| formula | space group | system | method | remark | result |
|---|---|---|---|---|---|
| β-Si3N4 | P63/m | O on N's site next to O on N's site, charge 0, on the N site with 3 Si at 1.73 to 1.74 Å | r2SCAN meta-GGA | such values missed their lab check | N 1s EB(defective) − EB(pristine) in the initial-state picture for an atom 4.6 Å from the defect centre -0.27 eV |
| wurtzite AlN | P63mc | Ag on Al's site, charge -2 | r2SCAN meta-GGA | such values missed their lab check | initial-state ΔEB(N 1s) w.r.t. perfect crystal (avg. of 3 atoms at r = 2.2 Å from defect center, lower-valued of 2 site types at this r) -1.87 eV; initial-state N 1s core-level binding energy shift relative to the pristine crystal for an atom 2.2 Å from the defect center (higher value of 2 inequivalent site types at that distance) -1.51 eV |